Formula; Space group; System; Method; Work function [eV]
(111) Al3Cu surface; Pm-3m; 6.7 Å thick; r2SCAN; 4.1
(001) Mo2Si6W surface; Immm; 19.2 Å thick; LDA; 4.8